r2SCAN+rVV10 run on CdK2GeSe4 in I-4 finished: E_form = -0.92 eV/atom
r2SCAN run on CaAgSe2O6 in C2/c finished: E_form = -1.28 eV/atom
r2SCAN run on BaRhZn2 in Cmcm finished: E_form = -0.39 eV/atom
r2SCAN run on Rh4La4O11 in Pm finished: E_form = -2.33 eV/atom
r2SCAN run on NpLiF5 in C2/c finished: E_form = -3.70 eV/atom
r2SCAN run on MnPt2Au in I4/mmm finished: E_form = -0.39 eV/atom
r2SCAN+U run on RbLiCu2(SO4)2(OH)·H2O in Cm finished: E_form = -1.47 eV/atom
r2SCAN+U+rVV10 run on SnCrInF6 in P3m1 finished: E_form = -2.54 eV/atom
r2SCAN+rVV10 run on EuLiCs2I6 in Fm-3m finished: E_form = -1.57 eV/atom
r2SCAN run on NbTa2P in Cmcm finished: E_form = -0.68 eV/atom
r2SCAN run on Sn4Mg2La3 in C2/m finished: E_form = -0.73 eV/atom
r2SCAN run on AuAgPtPd in R3m finished: E_form = -0.04 eV/atom
r2SCAN run on Ga4InBa2Ge3 in P-4m2 finished: E_form = -0.41 eV/atom
r2SCAN run on Ni9NbGe2 in P4/mmm finished: E_form = -0.25 eV/atom
r2SCAN+rVV10 run on AcCeBa2Se4 in P2/m finished: E_form = -2.25 eV/atom
r2SCAN+rVV10 run on IrSe2Br12 in C2/m finished: E_form = -0.19 eV/atom
r2SCAN run on Ba3YZn4 in P4/mmm finished: E_form = -0.19 eV/atom
r2SCAN+U run on Ti2CoBa4O10 in Cmce finished: E_form = -2.95 eV/atom
r2SCAN run on AuYSi in Pmmm finished: E_form = -0.89 eV/atom
r2SCAN+U run on NpU3Rb4O12 in Im-3m finished: E_form = -3.09 eV/atom
r2SCAN+U run on CaCrO5As in P212121 finished: E_form = -2.30 eV/atom
r2SCAN run on SmCr2Si2 in I4/mmm finished: E_form = -0.57 eV/atom
r2SCAN run on GaAu2Ca in Pnma finished: E_form = -0.68 eV/atom
r2SCAN+rVV10 run on C13H23BrO in P21 finished: E_form = -0.20 eV/atom
r2SCAN run on Sc2Ti3Si4 in P21/c finished: E_form = -0.87 eV/atom
r2SCAN run on SnRh6La12 in Im-3 finished: E_form = -0.67 eV/atom
r2SCAN+rVV10 run on C5H4BaN2O5 in P-1 finished: E_form = -0.99 eV/atom
r2SCAN run on Ca5O14P3 in P63/m finished: E_form = -2.95 eV/atom
r2SCAN run on InScMgS4 in Imma finished: E_form = -1.54 eV/atom
r2SCAN+rVV10 run on Mg3SrBr8 in R-3m finished: E_form = -1.83 eV/atom
r2SCAN run on Re2Yb in P63/mmc finished: E_form = -0.12 eV/atom
r2SCAN run on ZnPt8La3 in R3m finished: E_form = -1.02 eV/atom